Relaxed structures from a DFT study of Al on Ga's site at the Ga core of the 90° Shockley partial in GaAs (F-43m)

They can include metastable forms and reference structures, such as a clean host or a free molecule. Learned potentials proposed many of the starting structures, and made any amorphous part.

The defect in the dipole's cell (AlAs288Ga287, charge +2), relaxed in r2SCAN:
576
Lattice="19.6274 -19.6999 0.0151 21.968 19.6999 -0.0305 0 0 16.0337" pbc="T T T"
As 20.434 -16.826 0.017
Ga 22.721 -15.992 0.02
As 15.679 -13.536 0.013
As 22.619 -13.537 0.012
Ga 17.999 -12.715 0.014
Ga 24.897 -12.673 0.004
As 10.979 -10.26 0.023
As 17.968 -10.254 0.007
Ga 20.287 -9.438 0.005
As 20.324 -6.978 0
Ga 22.641 -6.153 -0.003
Ga 29.504 -6.199 0.015
Ga 8.608 -6.113 0.02
As 29.563 -3.743 0.008
As 8.539 -3.642 0.026
Ga 3.818 -2.868 0.021
Ga 1.113 0.417 0.029
Ga 14.431 0.657 -0.004
As 35.446 2.822 0.004
As 7.619 2.896 -0.005
Ga 23.478 3.714 -0.013
Ga 37.757 3.707 -0.009
As 30.601 6.102 0.03
As 16.693 6.181 -0.007
As 23.584 6.167 -0.007
Ga 19.001 6.986 -0.01
Ga 25.916 6.98 -0.001
Ga 32.939 6.95 0.001
As 12.134 9.413 -0.015
As 19.018 9.431 -0.003
As 25.952 9.442 -0.002
Ga 14.43 10.208 0.021
Ga 21.32 10.262 -0.009
Ga 28.279 10.264 0.011
As 21.282 12.717 -0.011
As 28.258 12.733 -0.003
Ga 16.69 13.463 -0.012
Ga 23.586 13.542 -0.011
As 23.48 15.998 -0.018
Ga 18.851 16.796 -0.019
As 3.464 -0.416 0.095
Ga 7.996 0.439 0.09
Ga 30.588 3.617 0.083
As 14.405 12.644 0.065
Ga 31.874 -3.017 0.213
As 32.432 -0.628 0.723
As 34.725 -0.62 1.741
Ga 11.051 0.664 1.777
As 12.225 -3.608 1.882
As 28.793 -0.476 1.943
Ga 24.332 0.43 1.924
As 16.983 -16.819 2.014
Ga 19.286 -15.987 2.02
As 19.169 -13.535 2.015
As 26.037 -13.496 1.996
Ga 14.471 -12.753 2.018
Ga 21.471 -12.714 2.014
As 14.466 -10.27 2.012
As 21.437 -10.26 2.007
As 28.301 -10.244 1.989
Ga 30.612 -9.504 1.998
Ga 9.814 -9.407 2.032
Ga 16.8 -9.445 2.014
Ga 23.737 -9.431 2.006
As 30.606 -7.079 2.004
As 16.842 -6.975 2.015
As 23.768 -6.98 2
As 9.821 -6.913 2.022
Ga 19.179 -6.162 2.005
Ga 26.072 -6.171 1.997
Ga 12.171 -6.098 1.958
As 5.034 -3.666 2.033
As 19.308 -3.699 2.006
As 26.166 -3.715 1.991
Ga 35.108 -3.039 2.006
Ga 14.645 -2.882 1.963
Ga 21.647 -2.861 1.993
Ga 28.471 -2.932 2.008
As 15.081 -0.427 2.028
As 21.974 -0.413 1.974
Ga 17.453 0.424 1.988
Ga 39.276 0.429 1.974
As 4.238 2.874 2.01
As 17.695 2.872 1.989
As 24.636 2.875 1.979
As 10.892 3.049 1.953
Ga 34.156 3.568 2.008
Ga 20.019 3.703 1.988
Ga 27.012 3.67 1.992
Ga 6.481 3.769 1.983
Ga 13.204 3.789 2.02
As 27.087 6.138 1.997
As 34.101 6.069 1.996
As 13.253 6.212 1.993
As 20.122 6.154 1.995
Ga 29.436 6.938 2.04
Ga 8.686 7.031 1.953
Ga 15.563 6.975 2.006
Ga 22.436 6.989 1.996
As 15.574 9.41 2.02
As 22.472 9.446 1.998
As 29.46 9.425 2.016
Ga 17.867 10.234 2.003
Ga 24.789 10.272 1.999
As 17.831 12.682 2.003
As 24.766 12.734 1.996
Ga 20.117 13.52 1.994
Ga 27.085 13.569 2.004
As 20.008 15.973 1.984
Ga 22.288 16.813 1.983
As 21.965 19.27 1.99
Ga 32.891 -6.303 2.112
Ga 7.352 -2.793 2.063
Ga 4.666 0.431 2.076
As 31.709 2.77 2.136
As 32.856 -3.873 2.237
As 7.076 -0.33 2.216
Ga 31.036 0.396 2.451
As 11.743 -0.424 3.824
Ga 11.14 -2.844 3.947
As 38.08 -0.433 3.917
Ga 27.648 0.406 3.896
Ga 35.696 0.412 3.88
As 20.439 -16.826 4.022
Ga 22.725 -15.992 4.031
As 15.676 -13.548 4.017
As 22.614 -13.543 4.019
Ga 17.997 -12.724 4.017
Ga 24.899 -12.714 4.017
As 10.98 -10.271 4.029
As 17.971 -10.265 4.013
As 24.861 -10.271 4.009
Ga 27.153 -9.469 3.999
Ga 13.304 -9.407 4.01
Ga 20.288 -9.445 4.01
As 20.328 -6.986 4.004
As 27.156 -7.038 4.002
As 13.323 -6.916 3.994
Ga 29.467 -6.333 4.007
Ga 22.641 -6.156 4.002
Ga 15.677 -6.124 4.012
Ga 8.664 -6.031 4.036
As 29.461 -3.919 3.996
As 36.239 -3.771 4.029
As 22.761 -3.7 3.994
As 15.77 -3.647 4.016
As 8.672 -3.519 4.045
Ga 3.788 -2.877 4.025
Ga 18.155 -2.86 4
Ga 25.076 -2.874 3.991
As 3.458 -0.421 4.024
As 18.475 -0.41 4.034
As 25.348 -0.422 3.963
Ga 1.133 0.42 3.998
Ga 20.849 0.425 3.99
As 28.149 2.828 4.019
As 14.289 2.893 3.99
As 21.144 2.872 3.989
As 35.417 2.854 3.996
As 7.549 3.005 4.019
Ga 16.598 3.702 4.003
Ga 23.484 3.705 3.984
Ga 37.754 3.695 3.98
Ga 9.798 3.873 4.019
As 16.678 6.147 4.008
As 23.591 6.164 3.994
As 9.827 6.282 3.964
Ga 32.94 6.935 4.01
Ga 12.131 7.022 4.004
Ga 18.984 6.968 4
Ga 25.925 6.985 3.998
As 12.129 9.445 4.004
As 19.011 9.416 4.003
As 25.966 9.454 4
Ga 14.439 10.196 4.034
Ga 21.311 10.252 4.002
Ga 28.298 10.29 4.012
As 21.274 12.706 3.998
As 28.3 12.775 4.004
Ga 16.69 13.48 4.016
Ga 23.576 13.532 3.997
As 23.461 15.986 3.989
Ga 18.854 16.815 3.98
Ga 14.033 0.456 4.059
Ga 30.572 3.608 4.131
As 30.595 6.094 4.073
As 14.423 12.623 4.075
Ga 31.671 -3.045 4.24
Ga 8.06 0.623 4.334
As 31.156 -0.64 4.768
Ga 10.268 0.621 5.445
As 28.852 -0.623 5.755
As 34.782 -0.483 5.928
Ga 39.255 0.417 5.931
As 10.931 2.943 5.939
As 16.959 -16.829 6.019
Ga 19.269 -16 6.025
As 19.159 -13.545 6.024
As 26.033 -13.496 6.037
Ga 14.509 -12.711 6.022
Ga 21.463 -12.724 6.024
As 21.429 -10.269 6.017
As 14.485 -10.243 6.011
As 28.3 -10.239 6.008
Ga 30.607 -9.48 6.026
Ga 9.815 -9.409 6.034
Ga 16.814 -9.431 6.012
Ga 23.728 -9.442 6.011
As 30.604 -7.052 6.034
As 16.853 -6.968 6.002
As 23.754 -6.993 6.008
As 9.824 -6.916 6.036
Ga 19.186 -6.156 6.004
Ga 26.057 -6.199 6.007
Ga 12.169 -6.08 6.019
As 26.127 -3.754 6.004
As 4.994 -3.706 6.023
As 19.313 -3.698 5.992
As 12.222 -3.588 6.028
Ga 28.427 -3.027 5.981
Ga 21.65 -2.864 5.995
Ga 35.082 -2.946 6.017
Ga 7.294 -2.82 6.036
Ga 14.631 -2.797 6.045
As 21.969 -0.415 5.987
Ga 24.297 0.44 5.979
As 4.219 2.877 6.028
As 17.697 2.864 6.005
As 24.615 2.883 5.997
Ga 13.215 3.744 6
Ga 20.018 3.693 5.995
Ga 26.975 3.698 5.994
Ga 34.236 3.685 6.039
Ga 6.472 3.766 6.047
As 20.122 6.149 6.002
As 34.154 6.147 6.013
As 13.253 6.181 5.993
As 27.075 6.157 6.01
Ga 8.687 7.032 5.988
Ga 15.555 6.969 6.017
Ga 22.436 6.978 5.999
Ga 29.42 6.966 6.048
As 15.575 9.406 6.035
As 22.468 9.435 6.003
As 29.454 9.443 6.024
Ga 17.871 10.224 6.008
Ga 24.784 10.255 6.004
As 17.841 12.668 6.007
As 24.75 12.713 6.001
Ga 20.12 13.529 6.001
Ga 27.064 13.539 6.003
As 20.009 15.986 5.99
Ga 22.291 16.824 5.993
As 21.984 19.284 5.97
Ga 32.9 -6.29 6.089
As 6.741 -0.407 6.121
Ga 4.46 0.416 6.072
Ga 17.32 0.423 6.052
As 32.869 -3.858 6.17
As 14.924 -0.341 6.173
As 31.909 2.821 6.15
Ga 32.555 0.44 6.459
As 10.168 -0.399 7.704
Ga 10.805 -2.791 7.931
As 25.504 -0.419 7.92
Ga 27.9 0.419 7.888
Ga 35.937 0.387 7.884
As 20.424 -16.828 8.034
Ga 22.708 -15.993 8.039
As 15.68 -13.537 8.03
As 22.615 -13.538 8.031
Ga 18 -12.716 8.029
Ga 24.893 -12.673 8.027
As 10.98 -10.26 8.041
As 17.969 -10.255 8.021
As 24.873 -10.231 8.019
Ga 13.313 -9.429 8.019
Ga 20.287 -9.437 8.02
Ga 27.172 -9.421 8.01
As 13.355 -6.953 7.998
As 20.324 -6.978 8.013
As 27.198 -6.978 8.015
Ga 15.702 -6.151 8.009
Ga 22.641 -6.152 8.012
Ga 29.505 -6.198 8.031
Ga 8.591 -6.129 8.04
As 36.232 -3.795 8.004
As 8.498 -3.67 8.046
As 15.831 -3.691 7.996
As 22.764 -3.691 8.003
As 29.564 -3.742 8.024
Ga 3.807 -2.869 8.04
Ga 18.191 -2.873 8.001
Ga 25.084 -2.86 8.001
As 18.539 -0.428 7.986
As 38.236 -0.438 7.972
Ga 1.104 0.415 8.049
Ga 20.86 0.426 7.98
As 35.446 2.822 8.021
As 7.619 2.882 8.016
As 21.145 2.872 8.001
As 28.184 2.857 7.976
As 14.363 3.003 8.005
Ga 23.477 3.712 8.001
Ga 37.758 3.705 8.008
Ga 9.853 3.791 7.954
Ga 16.645 3.762 8.007
As 30.601 6.102 8.047
As 9.832 6.22 7.971
As 16.713 6.191 8.016
As 23.582 6.164 8.008
Ga 12.129 6.996 7.995
Ga 19.009 6.997 8.009
Ga 25.913 6.976 8.015
Ga 32.938 6.95 8.018
As 12.131 9.421 8.002
As 19.025 9.44 8.015
As 25.947 9.436 8.014
Ga 14.429 10.211 8.039
Ga 21.323 10.267 8.008
Ga 28.272 10.254 8.029
As 21.282 12.72 8.006
As 28.244 12.719 8.015
Ga 16.691 13.465 8.005
Ga 23.584 13.542 8.006
As 23.473 15.996 7.999
Ga 18.854 16.798 7.998
As 3.448 -0.419 8.113
Ga 7.881 0.403 8.11
Ga 30.587 3.617 8.099
As 14.405 12.647 8.082
Ga 31.875 -3.016 8.23
Ga 13.875 0.625 8.262
As 32.433 -0.627 8.741
Ga 11.642 0.624 9.332
As 34.727 -0.619 9.758
As 12.241 -3.573 9.876
Ga 24.341 0.431 9.933
As 10.968 2.943 9.924
As 16.982 -16.82 10.034
Ga 19.284 -15.987 10.04
As 19.167 -13.535 10.033
As 26.038 -13.503 10.013
Ga 14.471 -12.753 10.035
Ga 21.47 -12.714 10.032
As 14.466 -10.27 10.028
As 21.436 -10.259 10.024
As 28.299 -10.244 10.005
Ga 30.609 -9.499 10.014
Ga 9.817 -9.399 10.049
Ga 16.801 -9.446 10.026
Ga 23.735 -9.428 10.024
As 30.604 -7.076 10.021
As 16.845 -6.978 10.022
As 23.766 -6.976 10.017
As 9.829 -6.905 10.036
Ga 19.18 -6.162 10.018
Ga 26.069 -6.166 10.015
Ga 12.176 -6.062 9.965
As 19.312 -3.7 10.013
As 26.164 -3.711 10.008
Ga 35.108 -3.038 10.024
Ga 21.65 -2.86 10.005
Ga 28.47 -2.931 10.024
Ga 14.681 -2.821 9.977
As 28.788 -0.474 9.958
As 15.228 -0.41 10.016
As 21.99 -0.412 9.972
Ga 17.514 0.418 10.011
Ga 39.281 0.429 9.998
As 4.228 2.871 10.026
As 17.725 2.871 10.004
As 24.639 2.876 9.995
Ga 34.156 3.568 10.026
Ga 20.03 3.706 10.008
Ga 27.012 3.672 10.009
Ga 6.476 3.757 9.987
Ga 13.206 3.838 9.97
As 27.089 6.14 10.014
As 34.1 6.069 10.013
As 13.271 6.25 10.012
As 20.132 6.158 10.011
Ga 8.687 7.03 9.963
Ga 15.576 6.995 10.018
Ga 22.441 6.992 10.014
As 15.583 9.426 10.037
As 22.474 9.447 10.015
As 29.463 9.428 10.032
Ga 17.874 10.246 10.02
Ga 24.789 10.271 10.017
As 17.835 12.69 10.021
As 24.762 12.731 10.014
Ga 20.12 13.525 10.013
Ga 27.079 13.564 10.022
As 20.01 15.977 10.003
Ga 22.289 16.816 10.004
As 21.973 19.273 10.02
Ga 32.891 -6.301 10.129
As 5.024 -3.674 10.051
Ga 7.341 -2.802 10.091
Ga 4.638 0.425 10.104
Ga 29.437 6.941 10.057
As 7.021 -0.348 10.25
As 31.708 2.77 10.153
As 32.856 -3.872 10.254
Ga 31.034 0.396 10.466
As 11.774 -0.36 11.66
Ga 11.189 -2.758 11.934
As 38.079 -0.432 11.936
Ga 27.646 0.407 11.914
Ga 35.695 0.412 11.897
As 14.298 2.882 11.947
Ga 9.834 3.835 11.93
As 20.44 -16.826 12.044
Ga 22.726 -15.993 12.047
As 15.675 -13.547 12.035
As 22.614 -13.544 12.037
Ga 17.997 -12.723 12.034
Ga 24.9 -12.715 12.028
As 10.981 -10.268 12.045
As 17.97 -10.263 12.029
As 24.861 -10.271 12.025
Ga 27.152 -9.468 12.014
Ga 13.303 -9.4 12.024
Ga 20.287 -9.443 12.027
As 20.326 -6.985 12.021
As 27.155 -7.037 12.019
As 13.325 -6.908 12.001
Ga 29.465 -6.332 12.025
Ga 22.639 -6.153 12.019
Ga 15.685 -6.137 12.021
Ga 8.675 -6.014 12.046
As 29.459 -3.918 12.013
As 36.239 -3.769 12.048
As 15.794 -3.67 12.012
As 22.76 -3.697 12.011
Ga 3.793 -2.878 12.046
Ga 18.177 -2.868 12.016
Ga 25.075 -2.87 12.009
As 18.58 -0.426 12.024
As 25.345 -0.418 11.982
Ga 1.143 0.421 12.034
Ga 14.069 0.424 11.969
Ga 20.916 0.426 12.009
As 28.149 2.829 12.037
As 21.16 2.877 12.008
As 35.416 2.854 12.014
As 7.568 2.997 12.015
Ga 16.595 3.699 11.994
Ga 23.494 3.71 12.005
Ga 37.754 3.695 11.999
As 16.686 6.147 12.017
As 23.598 6.169 12.012
As 9.837 6.256 11.957
Ga 32.94 6.938 12.026
Ga 12.129 7.033 12.006
Ga 18.988 6.97 12.013
Ga 25.93 6.99 12.016
As 19.015 9.418 12.018
As 12.127 9.454 12.022
As 25.971 9.459 12.017
Ga 14.439 10.2 12.048
Ga 21.313 10.255 12.019
Ga 28.303 10.298 12.028
As 21.276 12.709 12.016
As 28.309 12.783 12.019
Ga 16.691 13.482 12.033
Ga 23.578 13.534 12.015
As 23.464 15.988 12.01
Ga 18.854 16.816 11.999
As 8.705 -3.501 12.052
As 3.473 -0.42 12.074
Ga 30.571 3.609 12.148
As 30.596 6.095 12.09
As 14.423 12.626 12.092
Ga 31.669 -3.044 12.257
Ga 8.058 0.61 12.325
As 31.153 -0.64 12.785
Ga 10.329 0.678 13.305
As 28.85 -0.623 13.773
As 34.778 -0.484 13.944
As 10.924 2.976 13.918
Ga 13.203 3.75 13.914
As 16.961 -16.827 14.037
Ga 19.272 -15.998 14.044
As 19.159 -13.543 14.042
As 26.039 -13.496 14.047
Ga 14.507 -12.709 14.038
Ga 21.464 -12.723 14.041
As 21.428 -10.268 14.034
As 14.484 -10.241 14.025
As 28.304 -10.247 14.018
Ga 30.607 -9.48 14.044
Ga 9.818 -9.403 14.049
Ga 16.815 -9.434 14.031
Ga 23.728 -9.441 14.027
As 16.854 -6.972 14.02
As 23.753 -6.992 14.025
As 9.83 -6.908 14.048
Ga 19.188 -6.161 14.024
Ga 26.057 -6.199 14.024
Ga 12.175 -6.071 14.024
As 26.126 -3.753 14.021
As 5.013 -3.698 14.04
As 19.32 -3.702 14.015
As 12.231 -3.572 14.028
Ga 28.426 -3.027 13.998
Ga 14.653 -2.879 14.045
Ga 21.657 -2.863 14.018
Ga 35.08 -2.947 14.034
Ga 7.325 -2.829 14.042
As 15.084 -0.427 14.011
As 21.988 -0.416 14.025
Ga 17.462 0.425 14.014
Ga 24.31 0.442 14.009
Ga 39.253 0.418 13.951
As 4.235 2.88 14.042
As 17.701 2.873 14.008
As 24.621 2.886 14.019
Ga 20.027 3.701 14.011
Ga 26.979 3.701 14.014
Ga 6.488 3.768 14.036
As 34.154 6.148 14.029
As 13.256 6.184 13.996
As 20.126 6.154 14.017
As 27.078 6.161 14.028
Ga 8.695 7.021 13.977
Ga 15.557 6.971 14.017
Ga 22.441 6.983 14.016
As 15.575 9.407 14.049
As 22.472 9.439 14.02
As 29.457 9.448 14.04
Ga 17.872 10.224 14.023
Ga 24.789 10.26 14.021
As 17.842 12.667 14.024
As 24.758 12.719 14.018
Ga 20.12 13.529 14.018
Ga 27.075 13.546 14.018
As 20.01 15.986 14.008
Ga 22.292 16.824 14.011
As 21.981 19.283 13.994
As 30.603 -7.052 14.052
Ga 32.899 -6.29 14.106
Ga 4.512 0.424 14.111
Ga 34.235 3.685 14.055
Ga 29.422 6.97 14.066
As 32.868 -3.858 14.187
As 6.819 -0.408 14.167
As 31.908 2.821 14.167
Ga 32.552 0.44 14.475
As 10.437 -0.338 15.72
As 25.508 -0.42 15.949
Ga 27.903 0.419 15.909
Ga 35.932 0.387 15.899
Ga 9.835 3.818 15.925
As 24.875 -10.232 16.033
Ga 13.313 -9.43 16.034
Ga 27.176 -9.428 16.022
As 13.352 -6.953 16.011
As 27.199 -6.984 16.029
Ga 15.703 -6.167 16.031
As 36.23 -3.797 16.02
As 15.836 -3.704 16.024
As 22.765 -3.693 16.026
Ga 18.199 -2.88 16.024
Ga 25.085 -2.861 16.021
Al 10.863 -2.784 15.97
As 18.535 -0.432 16.022
As 38.228 -0.44 15.986
Ga 20.865 0.426 16.013
As 21.142 2.873 16.019
As 28.186 2.857 15.995
As 14.286 3.031 15.996
Ga 16.64 3.749 16.014
As 9.831 6.237 15.983
Ga 12.133 6.987 16.002
